DFT results

When Mg9Ni6Ga4O21 (space group P1) is calculated with HSE06 hybrid DFT, the atomic volume is 10 Å^3/atom.